Computed values

Formula & Case & Method & Remark & Result \\
\hline
bare anatase TiO$_{2}$(001) & etch step *TiBr3 + HBr(g) → *TiBr3-Br + H (on 1 O), where Br is shared with Ti (HBr splitting its H-Br bond; once the site has reacted with 3 HBr), 1.28 nm² supercell & r²SCAN+rVV10 & not checked against measurements; a higher saddle may lie on the way; the product isn't quite the equation's; the saddle covers only a later part of the step; the saddle covers only part of the step; the surface is metastable, as it has a lower form & reverse reaction barrier with an intermediate as the initial state 1.00 eV \\
otherwise H-covered Ge(001)-2×1 & reaction SbH3(g) → SbH2* + H* (dissociative adsorption; SbH2 goes to the Sn atom and H to the Ge atom) at the two atoms of one dimer (bare Ge and bare Sn), 2.56 nm² cell & RPBE//r²SCAN+rVV10 & r2SCAN+rVV10 missed its lab check on barriers; one fragment hasn't reached its own site; other bonds change too & reverse activation barrier E$_{a}$(rev) 0.92 eV \\
Si dangling bond (three C back bonds) near the interface of SiO$_{2}$ with the polar faces of 4H-SiC & 0.8 Å into the 4H-SiC from interface 1, the Si face, (0001), of 4H-SiC against SiO2, total charge +1, reaction: Si-H → H in one of that atom's back bonds & r2SCAN & one path at one site in one model; an end point may not be fully relaxed; the same calculation in HSE06 missed its lab check & backward barrier 0.08 eV \\
α-cristobalite SiO$_{2}$ (101) slab, Si-CH$_{3}$ coverage 4.9 nm⁻² & etch step (*O)3Si(CH3) + HF(g) → (*O)2SiF(CH3) + *OH (HF breaking the Si-O back bond), cell area 1.63 nm² & HSE06-D3(BJ)//r²SCAN+rVV10 with a ωB97M-V cluster correction & r2SCAN+rVV10 missed its lab check on barriers; a higher saddle may lie on the way; the saddle covers only a later part of the step; the saddle covers only part of the step & backward barrier 0.31 eV \\
regular Al-O bond in the near-interface region of Al$_{2}$SiO$_{5}$ on the (0001) surface of GaN & 1.1 Å into the amorphous Al2SiO5 from interface 2, the N face, (000-1), of GaN against Al2SiO5, total charge 0, reaction: Al-O + H2 → Al-H + H-O & HISS & one path at one site in one model; the bonds that change differ from those named; the products have a lower arrangement; not checked against measurements & backward barrier 0.60 eV; energy of the final state relative to the initial state 0.75 eV \\
a-Si$_{3}$N$_{4}$ surface model with 4.3 NH$_{2}$ sites and 4.3 NH sites per nm² & etch step (*N)2(*NH)Si(NH2) + HF(g) → (*N)(*NH)SiF(NH2) + *NH (HF breaking the Si-N back bond (to *N), with a neighbouring group of the surface as the proton's relay), reacting Si initially has N nearest neighbors at 1.71, 1.71, 1.81 and 1.85 Å and loses its bond to the one at 1.85 Å, 1.16 nm² cell & HSE06-D3(BJ)//r²SCAN+rVV10 & r2SCAN+rVV10 missed its lab check on barriers; a higher saddle may lie on the way; its edge-sharing tetrahedra may be unusually reactive; one patch of a glass that a learned potential made; one site of one small amorphous model; the saddle covers only a later part of the step; the saddle covers only part of the step; the surface is metastable, as it has a lower form & backward barrier 2.28 eV \\
an O vacancy near the interface of amorphous HfO2 on amorphous SiO2 & 0.3 Å into the amorphous SiO2 from interface 2, total charge +1, reaction: H in the O vacancy → the vacancy + H on a nearby anion & r2SCAN & one path at one site in one model; the end is hardly a minimum; not checked against measurements & backward barrier 0.02 eV; energy of the final state relative to the initial state 2.33 eV \\
hydroxylated α-Al2O3(0001), with 15.3 bridging OH per nm² & reaction O-WF5* + H2O → O-WF4(OH)* + HF (co-reactant's ligand exchange; following O-H* + WF6 → O-WF5* + HF; the grafted W is bonded to one O of the surface), 1.37 nm² cell & r²SCAN+rVV10 & this method missed its lab check on barriers; other bonds change too & reverse barrier from the adsorbed products 0.99 eV \\
otherwise H-covered Ge(001)-2×1 & reaction Ge2H6(g) → GeH3* + GeH3* (dissociative adsorption; GeH3 goes to the Ge atom and GeH3 to the Ga atom) at the two atoms of one dimer (bare Ge and bare Ga), 2.56 nm² cell & HSE06-D3(BJ)//r²SCAN+rVV10 & r2SCAN+rVV10 missed its lab check on barriers; its electronic state is in doubt & reverse activation barrier E$_{a}$(rev) 1.39 eV \\
hydroxylated β-Ga2O3(010), with 5.8 terminal OH and 5.8 bridging OH per nm² & reaction O-Ga(NMe2)2* + H2O → O-Ga(NMe2)(OH)* + HNMe2 (co-reactant's ligand exchange; following O-H* + Ga(NMe2)3 → O-Ga(NMe2)2* + HNMe2; the grafted Ga is bonded to one O and one OH of the surface), 1.37 nm² cell & HSE06-D3(BJ)//r²SCAN+rVV10 & r2SCAN+rVV10 missed its lab check on barriers; a higher saddle may lie on the way; the saddle covers only a later part of the step; the saddle covers only part of the step & reverse barrier from the adsorbed products 0.55 eV \\
Ge(111), with one H on each top Ge atom & etch step (*Ge)GeCl3 + Cl(g) → *Ge• + GeCl4(g) (Cl• breaking the last Ge-Ge back bond), 1.25 nm² cell & HSE06-D3(BJ)//r²SCAN+rVV10 & this method missed its lab check on barriers; a barrierless path may exist; any barrier to the etchant's arrival is left out; its electronic state is in doubt; semilocal DFT tends to lower or remove radicals' barriers; the saddle covers only a later part of the step; the saddle covers only part of the step & reverse barrier from the adsorbed products 0.09 eV \\
Si$_{0.5}$Ge$_{0.5}$(100)-(2×1):H (one H per dimer atom) & etch step (*Ge)2(*SiH)Ge• + IF5(g) → (*Ge)2(*SiH)GeF + IF4(g) (the dangling bond taking F from IF5), cell area 1.22 nm² & RPBE//r²SCAN+rVV10 & r2SCAN+rVV10 missed its lab check on barriers; a barrierless path may exist; one random arrangement of the alloy; other bonds change too; semilocal DFT tends to lower or remove radicals' barriers & reverse barrier from the adsorbed products 2.20 eV; overall barrier height (greatest energy of any state above any preceding one, desorption steps included) 1.06 eV \\
silicon dangling bond with back bonds to two oxygen atoms and one silicon atom near the interface of SiO$_{2}$ with Si$_{0.75}$Ge$_{0.25}$(110) strained to match the silicon lattice & 1.4 Å into the amorphous SiO2 from interface 1, total charge 0, reaction: Si• + NH3 → Si-NH2 + H & HSE06 & one path at one site in one model; the bonds that change differ from those named; the released atom ends up bonded, not free; only one step of a longer route, starting from an intermediate; not checked against measurements & backward barrier 0.56 eV \\
twofold-coordinated N with a dangling bond (bonded to two Si) near the Si$_{3}$N$_{4}$/Si(001) interface & 1.6 Å into the amorphous Si3N4 from interface 1, total charge +1, reaction: N-H → bare N + H in a nearby bond & HSE06 & one path at one site in one model; the bonds that change differ from those named; the products have a lower arrangement; a carrier stays in the bands, so the reacting atoms have another charge; not checked against measurements & backward barrier 0.57 eV; energy of the final state relative to the initial state 1.87 eV \\
an O vacancy near the interface of SiO2 on the polar faces of Al0.25Ga0.75N & 5.9 Å into the amorphous SiO2 from interface 1, the metal face, (0001), of Al0.25Ga0.75N against SiO2, total charge 0, reaction: among the atoms of Si-Si + a free H atom, a step that forms Si-H & LC-ωPBE & one path at one site in one model; a more direct path may be much lower; a doubtful saddle; no saddle lies above both ends; not checked against measurements & backward barrier 3.35 eV \\
O vacancy close to the GaN(1$\bar{1}$00)/SiO$_{2}$ interface & 0.7 Å into the amorphous SiO2 from interface 1, total charge 0, reaction: the O vacancy + H2 → 2 H on its cations & HSE06 & one path at one site in one model; an end point may not be fully relaxed; the end differs between HSE06 and r2SCAN; not checked against measurements & backward barrier 1.06 eV \\